Calculated properties

bare TiN(100), reaction Ru(tmm)(CO)3 → Ru(tmm)(CO)2* + CO* (Ru(tmm)(CO)3 = tricarbonyl(trimethylenemethane)ruthenium) at a full inhibitor layer of diethyl sulfide (bound by Et2S → C2H5S* + C2H5*; 2.2 per nm²), less one molecule per cell,, 1.78 nm² cell; r2SCAN+rVV10 (remark: not checked against measurements); E(adsorbed products) − E(separated reactants) -0.97 eV
OH-terminated amorphous HfO2 (6.7 OH nm⁻²), reaction O-H* + SiH3Cl → O-SiH3* + HCl, 1.19 nm² periodic slab model; ωB97M-V//r2SCAN+rVV10 (remark: not checked against measurements; one patch of a glass that a learned potential made); overall reaction energy, separated reactants to separated products (annealed surface) -0.33 eV
OH-terminated amorphous Al2O3 (7.2 OH nm⁻²), reaction [C8H11O2Si]* + Mo(CO)6 → [C8H11O2Si]Mo(CO)5* + CO at a full inhibitor layer of trimethoxy(phenyl)silane (bound by SiPh(OMe)3 + H* → SiC8H11O2* + CH4O; 1.8 per nm²), 1.11 nm² slab cell, gas phase at 10 Pa; transition-state theory on r2SCAN+rVV10 (remark: not checked against measurements; one patch of a glass that a learned potential made; the slab has a lower form; with estimated vibrations); log10(net TOF / s⁻¹) at 150 °C, without competing reactions -8.8; log10(net TOF / s⁻¹) at 250 °C, without competing reactions -7.1; log10(net TOF / s⁻¹) at 350 °C, without competing reactions -5.9
hydroxylated monoclinic ZrO2(-111), with 4.5 bridging OH per nm², carrying the product of O-H* + Mo(NMe2)4 → O-Mo(NMe2)3* + HNMe2, H2 adsorbed, 1.33 nm² slab cell, gas phase at 10 Pa; transition-state theory on HSE06-D3(BJ)//r2SCAN+rVV10 (remark: not checked against measurements; a bond of the adsorbed molecule is much longer than in the gas; includes a rearrangement of the surface; the precursor's own reaction is doubtful); log10 of the equilibrium fractional coverage of the molecular (non-dissociated) precursor state at 250 °C, ignoring its reactions -11.3
OH-terminated amorphous SiO2 (4.1 OH nm⁻²), reaction [C4H12NSi]* + Ru(cymene)(chd) → [C4H12NSi]Ru(cymene)* + chd (Ru(cymene)(chd) = (1,3-cyclohexadiene)(p-cymene)ruthenium) at a full inhibitor layer of bis(dimethylamino)dimethylsilane (bound by SiMe2(NMe2)2 + H* → SiC4H12N* + C2H7N; 2.1 per nm²), 1.45 nm² slab cell, gas phase at 10 Pa; transition-state theory on rev-vdW-DF2//r2SCAN+rVV10 (remark: not checked against measurements; no saddle was found; one patch of a glass that a learned potential made; the products lie above the transition state; the slab has a lower form; with estimated vibrations); log10 of the reaction probability at 250 °C -26.8
bare W(110) slab, tris(cyclopentadienyl)lanthanum adsorbed on a full inhibitor layer of aniline (bound by aniline → C6H6N* + ½ H2; 2.7 per nm²), 1.48 nm² periodic slab model; transition-state theory on rev-vdW-DF2//r2SCAN+rVV10 (remark: not checked against measurements; with estimated vibrations); Arrhenius activation energy for molecular desorption (250 °C) 1.14 eV; common logarithm of k_des in s⁻¹ for the molecularly adsorbed species leaving intact at 150 °C 5.9; common logarithm of k_des in s⁻¹ for the molecularly adsorbed species leaving intact at 250 °C 8.6; common logarithm of k_des in s⁻¹ for the molecularly adsorbed species leaving intact at 350 °C 10.3
Si(100)-(2×1), with one H on each dimer atom, carrying the product of Si-H* + Ru(cymene)(chd) → Si-Ru(cymene)(chd·H)*, reaction Ru(cymene)(chd·H)* + H2 → RuH(cymene)* + chd·H2, 1.18 nm² periodic slab model; r2SCAN+rVV10 (remark: not checked against measurements; the gaseous product is hardly bound there; the precursor's own reaction is doubtful); E(adsorbed products) − E(separated reactants) -0.33 eV
bare Co(0001), reaction Ru(EtCp)(dmpd) → Ru(EtCp)* + dmpd* (Ru(EtCp)(dmpd) = (2,4-dimethylpentadienyl)(ethylcyclopentadienyl)ruthenium), 0.84 nm² cell; RPBE//r2SCAN+rVV10 (remark: r2SCAN+rVV10 missed its lab check on barriers; a lower, reacted state exists; crowded by its periodic images); activation energy Ea referenced to the adsorbed state 1.28 eV
bare Ru(0001) slab, RuO4 adsorbed on a full inhibitor layer of octylphosphonic acid (bound by OctPO3H2 → PC8H18O3* + ½ H2; 5.7 per nm²), 1.57 nm² periodic slab model; r2SCAN+rVV10; d_min(O_molecule–H_inhibitor) 2.46 Å; z-position of the precursor Ru relative to the top heavy atom of the undisturbed layer 1.7 Å; net charge of the adsorbed molecule by Bader charge analysis -0.38 e
bare Cu(111), reaction AlCl3 → AlCl2* + Cl* at a full inhibitor layer of aniline (bound by aniline → C6H6N* + ½ H2; 5.4 per nm²), less one molecule per cell,, 1.48 nm² cell, gas at 10 Pa; transition-state theory on rev-vdW-DF2//r2SCAN+rVV10 (remark: not checked against measurements; from a constrained structure, not a true saddle; the product can fall back, so it assumes a further step that takes 1 s; the top may be a constrained point on the way into the layer; with estimated vibrations); log10(net TOF / s⁻¹) at 150 °C, without competing reactions -10.2; log10(net TOF / s⁻¹) at 250 °C, without competing reactions -10.5; log10(net TOF / s⁻¹) at 350 °C, without competing reactions -10.7
wurtzite CoO(0001) with 5.7 bridging OH per nm² (a model of native cobalt oxide), reaction HfCp(NMe2)3 → Hf(C5H5)(NMe2)2* + NMe2* (HfCp(NMe2)3 = (cyclopentadienyl)tris(dimethylamido)hafnium), 1.40 nm² periodic slab model; rev-vdW-DF2//r2SCAN+rVV10 (remark: not checked against measurements; this method nearly closes the oxide's gap); E(adsorbed products) − E(separated reactants) -1.70 eV
hydroxylated wurtzite ZnO(0001), with 5.6 bridging OH per nm², reaction MoCl5 → MoCl3* + Cl* + Cl* (in which further bonds part too), 1.08 nm² cell; r2SCAN+rVV10 (remark: this method missed its lab check on barriers; a lower path may exist; other bonds change too; the polar slab has an unscreened field); transition-state energy referenced to the reactants at infinite separation -4.28 eV